When tetragonal Sc2MnAuC [P4/mmm] (P = 6 GPa) is calculated with DFT (PBEsol) (remark: not the ground state), the net moment is 0.00 μB/atom.

When tetragonal CoPt5Fe2 [I4/mmm] is calculated with DFT (PBEsol), the net moment is 1.22 μB/atom.

We ran r2SCAN meta-GGA on orthorhombic Co5Pt [Cmmm] and found that its net moment is 1.66 μB/atom.

When tetragonal CoPt8 [I4/mmm] (P = 5 GPa) is calculated with r2SCAN meta-GGA (remark: doubtful: two programs disagree under PBEsol), the net moment is 0.45 μB/atom.

When cubic Sr2LuFeO6 [Fm-3m] is calculated with vdW-DF-cx (remark: not the ground state), the net moment is 0.30 μB/atom.

When tetragonal Gd3ZrO [P-4m2] (uniaxial strain ∥ [001]: -4.5%) is calculated with LDA+U, the net moment is 0.00 μB/atom.

We ran revM06 on tetragonal Sr2MnSnO6 [I4/m] and found that its net moment is 0.30 μB/atom.

When tetragonal CoNi2Ga [P4/mmm] (uniaxial strain ∥ [001]: -1%) is calculated with PBEsol+SOC, the net moment is 0.48 μB/atom.

We ran r2SCAN meta-GGA on tetragonal CuRh2Zn [I-4m2] and found that its net moment is 0.27 μB/atom.

We ran HSE06 hybrid DFT on tetragonal Fe2B [I4/mcm] and found that its net moment is 1.81 μB/atom. Measurements on it find a saturation moment per atom of 1.28 μB (Al2Cu type, bulk magnetic measurements).

When rhombohedral BaIrH6 [R-3m] is calculated with v2-sregTM, the net moment is 0.12 μB/atom.

When Cr2Pt3 [I4/mmm] is calculated with r2SCAN meta-GGA (remark: doubtful: it relaxed to a cell whose proportions differ from the given one's by over 8%), the net moment is 1.37 μB/atom.

When tetragonal TiRhNi2 [P4/mmm] is calculated with SOGGA11, the net moment is 0.10 μB/atom.

When orthorhombic Ta3TiV2Cu2 [Pmm2] is calculated with rev-vdW-DF2+SOC, the net moment is 0.12 μB/atom.

When orthorhombic MnSn2 [Pnnm] is calculated with optB86b-vdW (remark: not the ground state), the net moment is 0.91 μB/atom.

We ran HSE06 hybrid DFT on monoclinic Cs2PuBrCl5 [Cm] and found that its net moment is 0.44 μB/atom.

We ran LAK on cubic Nb3CrC4 [Pm-3m] (+2% biaxial strain in (001), no Poisson relaxation) and found that its net moment is 0.31 μB/atom.

We ran r2SCAN+rVV10+SOC on 2H-VTe2 [P63/mmc] and found that its net moment is 0.35 μB/atom.

When tetragonal TaIrCoNi [I-4m2] is calculated with DFT (PBEsol), the net moment is 0.21 μB/atom.

When tetragonal VAu [P4/nmm] (P = 4 GPa) is calculated with rSCAN, the net moment is 0.47 μB/atom.

We ran r2SCAN+D3(BJ) on monoclinic SrTiF5 [C2/c] (P = 4.5 GPa) and found that its net moment is 0.14 μB/atom.

We ran DFT (PBEsol) on hexagonal SnFe3Ge2 [P6/mmm] (uniaxial strain ∥ [11-20]: -0.5%) and found that its net moment is 0.56 μB/atom.

When cubic MnCu2Sb [Fm-3m] is calculated with HSE06 hybrid DFT, the net moment is 1.12 μB/atom.

When orthorhombic ScVO2Br2 [Pmm2] is calculated with optB88-vdW, the net moment is 0.33 μB/atom.